| formula | symmetry | system | method | remark | result |
|---|---|---|---|---|---|
| C1 Sc1 Se1 Y1 | P6_3mc | neutral selenium vacancy, supercell of 32 atoms | r2SCAN | - | mean outward displacement of first-shell atoms from the defect site 0.039 angstrom; maximum host-atom displacement 0.054 angstrom |
| Ag3 Au2 Pd2(100) surface | C2/m | thickness t = 8.8 Å | HSE06 | - | mean density of states in a window of roughly ±0.2 eV centred on EF 0.172 states/eV per atom |
| MgLaNO | Pca21 | - | r2SCAN | - | formation enthalpy -2.17 eV per atom |
| Nb1 Ru3 Ta1 Ti1 | P4mm | scandium-on-tantalum substitution, 1-in-4 replacement | r²SCAN+rVV10 | - | mean density of states in a window of roughly ±0.4 eV centred on EF 0.701 states/eV per atom |
| Al2 P1 Sb1 | I-42d | - | HSE06 | - | calculated E_gap 1.35 eV |
| Ge1 Hf1 Rh1(10-10) surface | P-62m | thickness t = 17.0 Å | PBEsol | - | mean density of states in a window of roughly ±0.2 eV centred on EF 0.660 states/eV per atom |
| FeCo5Ga6 | Immm | (001) surface, 6.0 Å film | PBEsol | doubtful | spin polarization around the Fermi energy -47.93 % |
| C3 Mg2(100) surface | C2/m | thickness t = 9.3 Å | PBEsol | - | calculated E_gap 0.84 eV |
| C1 Ge5 Si2 | Cmm2 | neutral germanium on the carbon site, 32-atom supercell, referenced to the pure elements | LDA | doubtful: it includes the strain energy of another functional's geometry | energy of formation -2.35 eV |
| Ba3 Sr1(100) surface | C2/m | thickness t = 9.2 Å | PBEsol | - | E_vac − EF 2.43 eV |
| In2 S5 Zn2 | - | neutral indium vacancy (4-fold site) in a sheet, supercell of 36 atoms | PBEsol | doubtful: the moment doesn't fit the electron count, so bands are partly filled on this k-mesh | total spin moment per cell 2.556 μ_B; max. atomic spin moment ms 0.146 μ_B |
| Co3 Mo1 Pt4 W1 | Cm | - | PBEsol | - | magnetic moment per atom 0.31 Bohr magnetons per atom |
| Hf3WO8 | P2 | - | HSE06 | - | mean density of states in a window of roughly ±0.4 eV centred on EF 0.128 states/eV per atom |
| C2 Mo1 Nb2 Ta1 | P3m1 | nitrogen-on-carbon substitution (next to 6 Nb), 1-in-8 replacement | optPBE-vdW | - | mean density of states in a window of roughly ±0.4 eV centred on EF 0.402 states/eV per atom |
| Cd3 S1 Te2(11-20) surface | P3m1 | thickness t = 11.1 Å | HISS | - | calculated direct band gap 2.321 eV |
| Ag2 In6 Sn1 | Cm | neutral carbon interstitial, 27-atom supercell, referenced to the pure elements | r2SCAN | - | energy of formation 2.51 eV |